InGaZnO4 in a low-density amorphous state at 4.75 g/cm³, O atom (bonded to 2 In and 2 Zn; 3.39 Å from the defect) at an O vacancy (charge 0; the missing O was bonded to 3 In; nearest metals In at 1.8 Å, In at 1.9 Å, In at 2.3 Å, Ga at 3.2 Å and Zn at 3.6 Å); LAK on r2SCAN geometries (remark: such values missed their lab check; a learned potential made the glass); ¹⁷O quadrupolar coupling constant C_Q: -2.71 MHz